[PBE+D3(BJ)] WMo3S8 [P-6m2], +2% biaxial strain in the (0001) plane: calculated smallest direct gap = 1.355 eV
[PET-MAD-S 1.6 (machine-learned potential)] Hg3SSe2 [P-3m1]: enthalpy of formation = -0.1 eV per atom